First-principles data

Task: estimate the GGA-PBE result for Mn2FeO3 (space group P2/m, No. 10).
Answer: magnetic moment 2.21 μ_B/atom

Task: estimate the r²SCAN result for RuNbO4 (space group Cmmm, No. 65) (in the unit cell of VNbO4).
Answer: magnetic moment 0.21 μ_B/atom

Q: What does GGA-PBE give for Ni5Co3Al8 (space group Pmmm, No. 47) (in the unit cell of Ru5Co3Al8)?
A: The magnetic moment is 0.12 μ_B/atom.

As measured, unstrained NdMn2Si2 (ThCr2Si2 type, I4/mmm) has a saturation moment per atom of 1.03 μB (powder, 4.2 K, at 20 kOe, Faraday method).
Q: What does GGA-PBEsol give for NdMn2Si2 (space group I4/mmm, No. 139) (-1% strain applied along the [001] axis)?
A: The magnetic moment is 1.30 μ_B/atom.

Q: What does PBE+D3(BJ) give for Hf2VSnSe8 (space group P-3m1, No. 164) (+1.5% shear, axes [11-20] and [1-100])?
A: The magnetic moment is 0.09 μ_B/atom.

When unstrained CoPd (phase not stated) is measured, the saturation moment per atom is 1.16 μB.
Q: What does revTPSS give for CoPd (space group R-3m) (+0.75% uniaxial strain along [0001])?
A: The magnetic moment is 1.09 μ_B/atom.

As measured, NiCr2O4 (Fd-3m) has a saturation moment per atom of 0.0471 μB (spinel, 4 K).
Task: estimate the GGA-PBE result for NiCr2O4 (nickel(II) chromite) (space group Fd-3m, No. 227).
Answer: magnetic moment 0.57 μ_B/atom

Task: estimate the GGA-PBE result for CoFe2 (space group Fmmm, No. 69) (-3% (001) biaxial strain, out-of-plane dimension fixed).
Answer: magnetic moment 2.25 μ_B/atom

Q: What does GGA-PBE give for SrNiOS (space group Pmmm) (remark: doubtful)?
A: The magnetic moment is 0.15 μ_B/atom.

Task: estimate the GGA-PBE result for Sr2RuNbO6 (space group P4/mmm, No. 123) (+2% strain applied along the [001] axis).
Answer: magnetic moment 0.07 μ_B/atom

Q: What does HSE give for NbVO4 (space group Cmmm, No. 65) (+2.25% strain applied along the [001] axis)?
A: The magnetic moment is 0.33 μ_B/atom.

Task: estimate the r²SCAN result for HfV2O6 (space group C222, No. 21).
Answer: magnetic moment 0.22 μ_B/atom